Simulation summary

pristine Cu(100), HfCl4 adsorbed, surface cell area 1.01 nm² | transition-state theory on optB88-vdW//r2SCAN+rVV10 (remark: not checked against measurements) | Arrhenius activation energy of molecular desorption (250 °C): 1.05 eV | log10 of the rate constant of molecular desorption in s⁻¹ (150 °C): 4.5 | log10 of the rate constant of molecular desorption in s⁻¹ (250 °C): 6.9 | log10 of the rate constant of molecular desorption in s⁻¹ (350 °C): 8.5 | log10 of the rate constant of molecular desorption in s⁻¹ (450 °C): 9.6
H_i close to the Si(110)–SiO2 boundary, 5.2 Å into the amorphous SiO2 from interface 2, bonded to 1 O at charge +1, bonded to 1 Si at charge -1, Fermi level at the VBM of Si, against H2 molecules | DFT-r2SCAN (remark: one site in one model; a lower state of another sort isn't counted; not checked against measurements) | formation energy (charge 0): 2.33 eV
monoclinic ZrO2 (P21/c), W on Zr's site, net spin 0 μB at charge +2 and 1 μB at charge +1 | DFT-r2SCAN (remark: the host also self-traps holes; such barriers missed their lab check, and real ones can be far lower) | classical capture barrier from the configuration-coordinate curves (hole capture at charge +1): 0.86 eV | Marcus capture barrier (hole capture at charge +1): 0.75 eV
m-phase HfO2 (P21/c) containing yttrium at 6.25% and tantalum at 6.25% of all cations, relaxed lattice parameters and positions (zero stress), one Hf28Y2Ta2O64 SQS, no configurational averaging | r2SCAN+rVV10 | density: 9.888 g/cm³ | effective polar phonon frequency: 341 cm-1
a 4-layer stack of InSe in AbbA CaaC AccA CbbC stacking, sites lettered from the bottom, anions in capitals | DFT (LDA) (remark: not checked against measurements) | lattice constant (fixed at the lone layer's): 3.951 Å | electrostatic potential step (vacuum above minus below): 0.0 mV | out-of-plane 2D polarization (positive upward): 0.000 pC/m
a-In-Ga-O (cation ratio In:Ga = 3:1), In atom (bonded to 6 O; 3.25 Å from the defect) at an O vacancy holding two H (charge +2; as one H on metal and a hydroxyl; the missing O was bonded to 3 In; nearest metals In at 1.8 Å, In at 2.2 Å, In at 2.3 Å, In at 3.7 Å and In at 3.7 Å) | HSE06 on r2SCAN geometries (remark: such values missed their lab check, which had only other elements; a learned potential made the glass) | quadrupole coupling C_Q of ¹¹⁵In: 150 MHz
gas-phase dissociation VCl3(OEt) → VCl2(OEt) + Cl | B2GP-PLYP-D3(BJ)//ωB97X-D3(BJ) (remark: not checked against measurements) | bond dissociation energy at 0 K: 3.40 eV
H-terminated Si(001)-(2×1) apart from the reaction site, with one subsurface Ga atom directly below the reaction site, reaction Si2H6(g) → SiH3* + SiH3* (dissociative adsorption) at the two atoms of one dimer (bare Si and bare Si), 2.36 nm² supercell | transition-state theory on HSE06-D3(BJ)//r2SCAN+rVV10 (remark: r2SCAN+rVV10 missed its lab check on barriers) | log10 of the rate constant of crossing the barrier in s⁻¹ (from the adsorbed state, 800 °C): 10.2 | log10 of the rate constant of crossing the barrier in s⁻¹ (from the adsorbed state, 1000 °C): 10.6
4H-SiC (P63mc), F on C's site next to a vacancy of C, 4H polytype, charge +3, on the C site with 4 Si at 1.89 Å and the C site with 4 Si at 1.88 to 1.90 Å | DFT-r2SCAN (remark: such values missed their lab check) | initial-state C 1s binding-energy shift from the perfect crystal (one atom 4.4 Å from the defect's centre, the higher in value of 2 sorts there): 1.33 eV | initial-state C 1s binding-energy shift from the perfect crystal (one atom 4.6 Å from the defect's centre): 1.09 eV
polar orthorhombic (Pca21) HfO2 with Nd on 6.25% of the cation sites and compensating vacancies on 1.56% of the O sites, stress-free, one quasi-random Hf30Nd2O63 cell, uniform polarization reversal with the polar and spacer layers swapping roles | HSE06 on r2SCAN+rVV10 geometries (remark: not checked against measurements; may be too low, as this method's own top may lie elsewhere; another path to the same state is lower) | switching barrier: 47.7 meV per formula unit
one HF molecule on free-standing monolayer h-BN with a divacancy | rev-vdW-DF2 on r2SCAN+rVV10 geometries (remark: r2SCAN+rVV10 missed its lab check on the few such cases measured; bonds of the sheet break open; one such state, which may not be the lowest) | energy relative to the free gas (dissociated and chemisorbed): -4.87 eV
HfO2:(Al,Nb) in the polar Pca2₁ phase, on 12.5% and 12.5% of cation sites respectively, zero stress, one Hf24Al4Nb4O64 SQS supercell, coherent switching path through the t-phase | r2SCAN+rVV10 (remark: not checked against measurements; the tetragonal structure is distorted) | switching barrier: 23.6 meV per formula unit | energy of the reversed state relative to the start, with the dopants left in place: -10.7 meV per formula unit | spontaneous polarization (half the charge switched along c): 35.6 μC/cm²